First-principles data

Calculations on Cd2Ge2Sb3P [C2] with r²SCAN+rVV10 yield a computed band gap of 0.12 eV. Calculations on Zr2CuGe4 [Cmcm] with DFT (r2SCAN) yield a computed band gap of 0.00 eV. With hybrid DFT (HSE06), we obtain for CdAlSbTe [R3m] a computed band gap of 1.62 eV. With DFT (r2SCAN), we obtain for CrV5 [P-3m1] a computed band gap of 0.00 eV.